TaNbRu (space group #42) by PBEsol+DMFT => maximum long-time d-shell magnetic moment in the paramagnetic phase 0.146 μ_B, highest instantaneous on-site magnetic moment of the d electrons 1.724 μ_B, quasiparticle mass enhancement factor m*/mb 1.135
Li2MgCdN2 (space group #160) by r²SCAN => average volume per atom 11.3 A^3/atom